At the r²SCAN level, Pd7Ag2 in P-31m shows a G of 53 GPa and a Young's modulus of 142 GPa. At the r²SCAN level, hexagonal Rh$_6$CaGeAs$_3$ in No. 187 shows a G of 71 GPa and a Young's modulus of 190 GPa.